Simulation summary

When Si–Ge bond cleavage in SiH$_{2}$(GeH$_{3}$)-GeH$_{3}$ (a cluster model of SiGe) by HF$_{2}$⁻ in aqueous solution (4 additional explicit H₂O, etchant at 1 mol L⁻¹, associative reaction path) is calculated with PBE0-D3(BJ)/SMD//B3LYP-D4 (remark: this method missed its lab check; the change with temperature is unreliable; ωB97M-V's barriers for Ge and SiGe are far above those from measured etch rates), the log10 of the Eyring rate per bond in s⁻¹ (80 °C, 1 mol/L of etchant) is -2.0.
We ran ωB97M-V/C-PCM//B3LYP-D4 on Ge–Se bond cleavage in GeH$_{2}$(OH)-SeGeH$_{3}$ (a cluster model of GeSe) by OH⁻ in aqueous solution (adduct-free direct pathway, 1 M etchant, 3 added explicit waters) (remark: this method missed its lab check; the change with temperature is unreliable) and found that its log10 of the Eyring rate per bond in s⁻¹ (80 °C, 1 mol/L of etchant) is 6.7.
We ran PBE0-D3(BJ)/SMD//B3LYP-D4 on neutral aqueous hydrolysis of Al(OH)F(H$_{2}$O)–OAl(OH)$_{2}$(H$_{2}$O) (a cluster mimicking Al$_{2}$O$_{3}$) at the Al–O bond (hydrolysis in pure water, 3 additional explicit water molecules) (remark: this method missed its lab check; the change with temperature is unreliable; the metal has fewer neighbors than in many solids, so may react far more easily than its film; the metal may hold too few waters; ωB97M-V's barriers on metals are below measured ones; forms with a further bridge, which can be much lower, were left out) and found that its log10 of the Eyring rate per bond in s⁻¹ (80 °C, in pure water) is 7.6.
We ran PBE0-D3(BJ)/SMD//B3LYP-D4 on the water-phase oxidation of Si-H in the SiGe model cluster Si(GeH$_{3}$)$_{3}$-H by H$_{2}$O$_{2}$ with HCl (3 additional explicit water molecules, 1 M preassociated etchant, single-step oxidation) (remark: this method missed its lab check; the change with temperature is unreliable) and found that its log10 of the Eyring rate per bond in s⁻¹ (80 °C, 1 mol/L of preassociated etchant) is -5.6.
We ran ωB97M-V/C-PCM//B3LYP-D4 on the aqueous cleavage of the Si-N bond of Si(NH2)F2-NHSiH3 (a cluster model of silicon nitride) by H3PO4 with H3O⁺ (3 further explicit waters, etchant at 1 mol/L, its parts already together, associative path) (remark: this method missed its lab check; the change with temperature is unreliable; probably overstates the barrier, as another protonated group would leave first; ωB97M-V's Si-N barriers are far below those from measured etch rates) and found that its log10 of the Eyring rate per bond in s⁻¹ (80 °C, 1 mol/L of preassociated etchant) is 5.4 and its log10 of the Eyring rate per bond in s⁻¹ (160 °C, 1 mol/L of preassociated etchant) is 6.9.
We ran ωB97M-V/C-PCM//B3LYP-D4 on attack by H$_{2}$O$_{2}$, with retention of its O–O bond, that ruptures the Ga–O bond of a Ga(OH)F(H$_{2}$O)-OGa(OH)$_{2}$(H$_{2}$O) cluster representing Ga$_{2}$O$_{3}$ in aqueous medium (3 additional explicit water molecules, 1 M etchant, pathway in which the metal first binds the incoming group) (remark: this method missed its lab check; the metal has fewer neighbors than in many solids, so may react far more easily than its film; the metal may hold too few waters; ωB97M-V's barriers on metals are below measured ones; forms with a further bridge, which can be much lower, were left out) and found that its log10 of the Eyring rate per bond in s⁻¹ (25 °C, 1 mol/L of etchant) is 5.2.
When the aqueous-phase reaction of H$_{2}$O$_{2}$ with the scandium silicate model cluster Sc(OH)$_{2}$(H$_{2}$O)–OSi(OH)$_{3}$ that breaks the Sc–O bond but preserves the O–O bond (3 additional explicit water molecules, 1 M etchant, pathway in which the metal first binds the incoming group) is calculated with r2SCAN-D4/SMD//B3LYP-D4 (remark: this method missed its lab check; the change with temperature is unreliable; the metal has fewer neighbors than in many solids, so may react far more easily than its film; the metal may hold too few waters; ωB97M-V's barriers on metals are below measured ones; forms with a further bridge, which can be much lower, were left out), the log10 of the Eyring rate per bond in s⁻¹ (80 °C, 1 mol/L of etchant) is 5.5.
We ran r2SCAN-D4/SMD//B3LYP-D4 on Si–N bond cleavage in the silicon nitride cluster model SiF$_{3}$-N(SiH$_{3}$)$_{2}$ by F⁻ with NH$_{4}$⁺ in aqueous solution (1 M pre-complexed etchant, +3 explicit H2O, associative route) (remark: this method missed its lab check; the change with temperature is unreliable; ωB97M-V's Si-N barriers are far below those from measured etch rates) and found that its log10 of the Eyring rate per bond in s⁻¹ (80 °C, 1 mol/L of preassociated etchant) is 7.8.
We ran ωB97M-V/C-PCM//B3LYP-D4 on the aqueous oxidation of the Ge-Ge bond of Ge(OH)2F-GeH3 (a cluster model of germanium) by peracetic acid (3 further explicit waters, etchant at 1 mol/L, multistep oxidation) (remark: this method missed its lab check; the change with temperature is unreliable; probably too high, as this functional overestimates saddles with a long O-O bond; ωB97M-V's barriers for Ge and SiGe are far above those from measured etch rates) and found that its log10 of the Eyring rate per bond in s⁻¹ (80 °C, 1 mol/L of etchant) is -3.7.
We ran PBE0-D3(BJ)/SMD//B3LYP-D4 on the aqueous oxidation of the Si-Si bond of SiHF2-SiH3 (a cluster model of silicon) by peracetic acid with HF (3 further explicit waters, etchant at 1 mol/L, its parts already together, multistep oxidation) (remark: this method missed its lab check; the change with temperature is unreliable) and found that its log10 of the Eyring rate per bond in s⁻¹ (80 °C, 1 mol/L of preassociated etchant) is 5.1.
When the aqueous oxidation of the Ge-Ge bond of GeH2(GeH3)-GeH3 (a cluster model of germanium) by peracetic acid (3 further explicit waters, etchant at 1 mol/L, one-step oxidation) is calculated with LC-ωPBE-D3(BJ)/SMD//B3LYP-D4 (remark: this method missed its lab check; ωB97M-V's barriers for Ge and SiGe are far above those from measured etch rates), the log10 of the Eyring rate per bond in s⁻¹ (25 °C, 1 mol/L of etchant) is -17.4.
We ran PBE0-D3(BJ)/SMD//B3LYP-D4 on the wet-chemical oxidation by H$_{2}$O$_{2}$ with added F⁻ of the Si-C bond of SiF$_{3}$-CH$_{2}$SiH$_{3}$, a molecular cluster representing SiC or SiCO, in water (nonconcerted oxidation, 3 additional explicit H₂O, 1 M preformed etchant complex) (remark: this method missed its lab check; the change with temperature is unreliable) and found that its log10 of the Eyring rate per bond in s⁻¹ (80 °C, 1 mol/L of preassociated etchant) is -3.5.
When Ge–Si bond cleavage in Ge(SiH$_{3}$)$_{3}$-SiH$_{3}$ (SiGe cluster model) by OH⁻ and N(CH$_{3}$)$_{4}$⁺ in aqueous solution (microsolvated by 3 additional H2O, c(preassociated etchant) = 1 mol/L, direct path without an adduct) is calculated with r2SCAN-D4/SMD//B3LYP-D4 (remark: this method missed its lab check; the change with temperature is unreliable; ωB97M-V's barriers for Ge and SiGe are far above those from measured etch rates), the log10 of the Eyring rate per bond in s⁻¹ (80 °C, 1 mol/L of preassociated etchant) is -6.2.
We ran PBE0-D3(BJ)/SMD//B3LYP-D4 on In-O bond breaking by H$_{2}$SO$_{4}$(aq) in In$_{2}$O$_{3}$ modeled as an In(OH)$_{2}$(H$_{2}$O)-OIn(OH)$_{2}$(H$_{2}$O) cluster (microsolvated by 3 additional H2O, c(preassociated etchant) = 1 mol/L, entering ligand first adds to the metal center) (remark: this method missed its lab check; the change with temperature is unreliable; the metal has fewer neighbors than in many solids, so may react far more easily than its film; the metal may hold too few waters; ωB97M-V's barriers on metals are below measured ones; forms with a further bridge, which can be much lower, were left out) and found that its log10 of the Eyring rate per bond in s⁻¹ (80 °C, 1 mol/L of preassociated etchant) is 4.3 and its log10 of the Eyring rate per bond in s⁻¹ (160 °C, 1 mol/L of preassociated etchant) is 5.9.
When the aqueous cleavage of the Ti-O bond of Ti(OH)3-OSi(OH)3 (a cluster model of a silicate of Ti) by OH⁻ (3 further explicit waters, etchant at 1 mol/L, hydrolysis) is calculated with r2SCAN-D4/SMD//B3LYP-D4 (remark: this method missed its lab check; the change with temperature is unreliable; the vibrations don't confirm a saddle; the metal has fewer neighbors than in many solids, so may react far more easily than its film; the metal may hold too few waters; ωB97M-V's barriers on metals are below measured ones; forms with a further bridge, which can be much lower, were left out), the log10 of the Eyring rate per bond in s⁻¹ (80 °C, 1 mol/L of etchant) is 7.5.
We ran PBE0-D3(BJ)/SMD//B3LYP-D4 on the aqueous cleavage of the Ge-Si bond of Ge(OH)-Si at a corner of a ten-atom cage cut from silicon and capped with H, as on a (111) face, with Si elsewhere (a cluster model of SiGe) by HF2⁻ (3 further explicit waters, etchant at 1 mol/L, direct path with no adduct) (remark: this method missed its lab check; the change with temperature is unreliable; a lower path may exist; ωB97M-V's barriers for Ge and SiGe are far above those from measured etch rates) and found that its log10 of the Eyring rate per bond in s⁻¹ (80 °C, 1 mol/L of etchant) is -10.8.
We ran DLPNO-CCSD(T)/CBS//B3LYP-D4 plus ωB97M-V/SMD solvation on the aqueous cleavage of the Si-O bond of SiF3-OSi(OH)3 (a cluster model of SiO2) by acid hydrolysis with H3O⁺ (1 further explicit water, etchant at 1 mol/L, associative path) (remark: this method missed its lab check; the change with temperature is unreliable; a lower path may exist; with so few waters the barrier may be far off) and found that its log10 of the Eyring rate per bond in s⁻¹ (80 °C, 1 mol/L of etchant) is -5.0 and its log10 of the Eyring rate per bond in s⁻¹ (160 °C, 1 mol/L of etchant) is -3.3.
When the aqueous cleavage of the Ge-O bond of Ge(OH)3-OSiH3 (a cluster model of SiGe's oxide) by acid hydrolysis with H3O⁺ (1 further explicit water, etchant at 1 mol/L, associative path) is calculated with PBE0-D3(BJ)/SMD//B3LYP-D4 (remark: this method missed its lab check; the change with temperature is unreliable; with so few waters the barrier may be far off), the log10 of the Eyring rate per bond in s⁻¹ (80 °C, 1 mol/L of etchant) is 2.2 and the log10 of the Eyring rate per bond in s⁻¹ (160 °C, 1 mol/L of etchant) is 2.5.
We ran LC-ωPBE-D3(BJ)/SMD//B3LYP-D4 on Sn–O bond cleavage in Sn(OH)$_{3}$-OSn(OH)$_{3}$ (a cluster model of SnO$_{2}$) by HF$_{2}$⁻ in aqueous solution (6 additional explicit water molecules, 1 M etchant, pathway in which the metal first binds the incoming group) (remark: this method missed its lab check; the change with temperature is unreliable; the metal has fewer neighbors than in many solids, so may react far more easily than its film; the metal may hold too few waters; ωB97M-V's barriers on metals are below measured ones; forms with a further bridge, which can be much lower, were left out) and found that its log10 of the Eyring rate per bond in s⁻¹ (80 °C, 1 mol/L of etchant) is 4.2.
We ran PBE0-D3(BJ)/SMD//B3LYP-D4 on the aqueous oxidation of the Ge-H bond of GeH3-H by peracetic acid with HF (3 additional explicit water molecules, 1 M preassociated etchant, single-step oxidation) (remark: this method missed its lab check; the change with temperature is unreliable; B3LYP-D4 and ωB97M-V disagree, so the saddle may be misplaced; ωB97M-V's barriers for Ge and SiGe are far above those from measured etch rates) and found that its log10 of the Eyring rate per bond in s⁻¹ (80 °C, 1 mol/L of preassociated etchant) is -3.7.
When Si–N bond cleavage in Si(CH$_{3}$)$_{2}$(NH$_{2}$)-NHSiH$_{3}$ (a cluster model of SiCN) by H$_{2}$F$_{3}$⁻ in aqueous solution (3 additional explicit H₂O, etchant at 1 mol L⁻¹, associative reaction path) is calculated with r2SCAN-D4/SMD//B3LYP-D4 (remark: this method missed its lab check; the change with temperature is unreliable; probably overstates the barrier, as another protonated group would leave first; ωB97M-V's Si-N barriers are far below those from measured etch rates), the log10 of the Eyring rate per bond in s⁻¹ (80 °C, 1 mol/L of etchant) is 6.3.
When Al-N bond breaking by H$_{3}$PO$_{4}$(aq) in AlN modeled as an Al(OH)F(H$_{2}$O)-NHAl(OH)$_{2}$(H$_{2}$O) cluster (3 additional explicit water molecules, 1 M etchant, pathway in which the metal first binds the incoming group) is calculated with PBE0-D3(BJ)/SMD//B3LYP-D4 (remark: this method missed its lab check; the change with temperature is unreliable; rough, as its top isn't a saddle; the metal has fewer neighbors than in many solids, so may react far more easily than its film; the metal may hold too few waters; ωB97M-V's barriers on metals are below measured ones; forms with a further bridge, which can be much lower, were left out), the log10 of the Eyring rate per bond in s⁻¹ (80 °C, 1 mol/L of etchant) is 3.9 and the log10 of the Eyring rate per bond in s⁻¹ (160 °C, 1 mol/L of etchant) is 5.7.
When F⁻-induced cleavage of the Si-C bond of Si(OH)$_{3}$-CH$_{2}$F in water (cluster model of an as-deposited or plasma-treated low-k film) (3 additional explicit H₂O, etchant at 1 mol L⁻¹, associative reaction path) is calculated with ωB97M-V/C-PCM//B3LYP-D4 (remark: this method missed its lab check; the change with temperature is unreliable), the log10 of the Eyring rate per bond in s⁻¹ (80 °C, 1 mol/L of etchant) is -6.4.
When the reaction Si(CH$_{3}$)$_{2}$(NH$_{2}$)-NHSiH$_{3}$ + HO$_{2}$⁻ (aq, Si-N cleavage, anion O-O bond kept, SiCN cluster model) (3 additional explicit H₂O, etchant at 1 mol L⁻¹, associative reaction path) is calculated with PBE0-D3(BJ)/SMD//B3LYP-D4 (remark: this method missed its lab check; the change with temperature is unreliable; ωB97M-V's Si-N barriers are far below those from measured etch rates), the log10 of the Eyring rate per bond in s⁻¹ (80 °C, 1 mol/L of etchant) is -0.1.